Q: What does r2SCAN+rVV10 give for a Mn-on-Cu substitution in Cu6SnWSe8 in F-43m (1 in 24)?
A: The computed maximum bandgap in the neighbourhood of the Fermi energy is 0.234 eV and the computed energy gap between occupied and unoccupied states is 0.234 eV.

Q: What does r²SCAN give for a Sn-on-B substitution in KBO2 in R-3c (1 in 12)?
A: The computed maximum bandgap in the neighbourhood of the Fermi energy is 3.264 eV and the computed energy gap between occupied and unoccupied states is 1.185 eV.

Q: What does HSEsol give for an In-on-Ca substitution (site 1 of 3) in Ca5MgS6 in C2/m (20% In)?
A: The computed maximum bandgap in the neighbourhood of the Fermi energy is 1.595 eV, the computed energy gap between occupied and unoccupied states is 0.238 eV, the net spin magnetic moment per cell is 1 μ_B and the highest spin moment of any atom is 0.349 μ_B.

Q: What does DD-PBE0 give for AgAlSiO4 in I-4?
A: The computed maximum bandgap in the neighbourhood of the Fermi energy is 5.607 eV and the computed energy gap between occupied and unoccupied states is 5.607 eV.

Q: What does rSCAN give for a Ge-on-N substitution in Hf2N2Se in P63/mmc (1 in 16) (remark: doubtful)?
A: The computed maximum bandgap in the neighbourhood of the Fermi energy is 0.378 eV.

Task: estimate the GW (G0W0@HSE06) result for BeZn3S2Se2 in Cmm2.
Answer: computed maximum bandgap in the neighbourhood of the Fermi energy 3.691 eV and computed energy gap between occupied and unoccupied states 3.691 eV

Q: What does HSE06 give for a Sc-on-Mg substitution (4-fold site) in Mg3BN3 in P4/mmm (1 in 24)?
A: The computed maximum bandgap in the neighbourhood of the Fermi energy is 1.239 eV and the computed energy gap between occupied and unoccupied states is 0.000 eV.

Task: estimate the HSE06 result for SiO2 in P1.
Answer: computed maximum bandgap in the neighbourhood of the Fermi energy 7.575 eV and computed energy gap between occupied and unoccupied states 7.575 eV
In experiments on SiO2 (phase not stated), the band gap is 8.95 eV.

Q: What does HSE06 give for K substituting for Ba in Ba2SrTi3O9 in Cm (1 in 4)?
A: The computed maximum bandgap in the neighbourhood of the Fermi energy is 3.327 eV and the computed energy gap between occupied and unoccupied states is 0.000 eV.

Q: What does HSE06 give for a neutral vacancy on the Zr sublattice in a sheet of HfZrS2Te2 (36-atom cell) (remark: doubtful)?
A: The computed maximum bandgap in the neighbourhood of the Fermi energy is 0.323 eV, the computed energy gap between occupied and unoccupied states is 0.323 eV and the net spin magnetic moment per cell is 2 μ_B.

Q: What does HSE06 give for a neutral As vacancy (next to 2 Al and 2 In) in In3Al2P2As3 in Imm2 (30-atom cell)?
A: The computed maximum bandgap in the neighbourhood of the Fermi energy is 0.960 eV and the computed energy gap between occupied and unoccupied states is 0.000 eV.

Q: What does r2SCAN+D3(BJ)-ATM give for a neutral vacancy on the Ga sublattice (site 1 of 2) in ordered Ga0.75Al0.25Sb in C2221 (32-atom cell)?
A: The computed maximum bandgap in the neighbourhood of the Fermi energy is 0.505 eV and the computed energy gap between occupied and unoccupied states is 0.000 eV.

Task: estimate the DD-r2SCANH result for Sn3ZnO4 in Amm2.
Answer: computed maximum bandgap in the neighbourhood of the Fermi energy 1.657 eV and computed energy gap between occupied and unoccupied states 1.657 eV

Q: What does HSE06 give for Si substituting for N (site 4 of 5) in Sc3GaN4 in Pmmm (3.12% Si)?
A: The computed maximum bandgap in the neighbourhood of the Fermi energy is 0.834 eV, the computed energy gap between occupied and unoccupied states is 0.834 eV, the net spin magnetic moment per cell is 1 μ_B and the highest spin moment of any atom is 0.265 μ_B.

Task: estimate the DD-r2SCANH result for a Fe-on-Ti substitution in Zn2TiO4 in P4322 (1 in 4).
Answer: computed maximum bandgap in the neighbourhood of the Fermi energy 3.148 eV, computed energy gap between occupied and unoccupied states 3.148 eV, net spin magnetic moment per cell 2 μ_B and highest spin moment of any atom 2.023 μ_B
As measured, undoped Zn2TiO4 (cubic inverse spinel, Fd-3m) has an optical gap of 3.56 eV (direct Tauc plot, phase assigned within multiphase powder, diffuse reflectance Tauc plot).

Task: estimate the HSE06 result for Ba4Hf3O10 in I4/mmm.
Answer: computed maximum bandgap in the neighbourhood of the Fermi energy 5.159 eV and computed energy gap between occupied and unoccupied states 5.159 eV

Task: estimate the HSE06 result for neutral H at an interstitial site in ScTl2BiS4 in P2/m (32-atom cell).
Answer: computed maximum bandgap in the neighbourhood of the Fermi energy 1.255 eV and computed energy gap between occupied and unoccupied states 0.000 eV

Q: What does HSE06 give for BeCdSe2 in Pmc21?
A: The computed maximum bandgap in the neighbourhood of the Fermi energy is 2.498 eV and the computed energy gap between occupied and unoccupied states is 2.498 eV.

Q: What does r2SCAN+rVV10 give for Al substituting for In in Sc2InN3 in Pmmm (1 in 4)?
A: The computed maximum bandgap in the neighbourhood of the Fermi energy is 1.139 eV and the computed energy gap between occupied and unoccupied states is 1.139 eV.

Q: What does DD-RSH-CAM give for a Pb-on-Al substitution (site 2 of 3) in GaAl5P6 in R3 (1 in 20)?
A: The computed maximum bandgap in the neighbourhood of the Fermi energy is 1.178 eV, the net spin magnetic moment per cell is 1 μ_B and the highest spin moment of any atom is 0.110 μ_B.

Task: estimate the r2SCAN+D3(BJ)-ATM result for a Hg-on-Ag substitution in K2AuAgO4 in Pm (1 in 4) (remark: doubtful: it relaxed to a cell whose proportions differ from the given one's by over 8%).
Answer: computed maximum bandgap in the neighbourhood of the Fermi energy 0.718 eV and computed energy gap between occupied and unoccupied states 0.718 eV

Task: estimate the HSE06 result for a Br-on-Te substitution (next to 3 Cd and 1 Mg) in Mg3Cd3S4Te2 in P3m1 (1 in 8).
Answer: computed maximum bandgap in the neighbourhood of the Fermi energy 1.308 eV and computed energy gap between occupied and unoccupied states 0.000 eV

Q: What does HSE06 give for In3GaAl2N6 in C2?
A: The computed maximum bandgap in the neighbourhood of the Fermi energy is 2.198 eV and the computed energy gap between occupied and unoccupied states is 2.198 eV.

Task: estimate the r²SCAN result for Cs2Pt3S4 in Fmmm.
Answer: computed maximum bandgap in the neighbourhood of the Fermi energy 1.839 eV and computed energy gap between occupied and unoccupied states 1.839 eV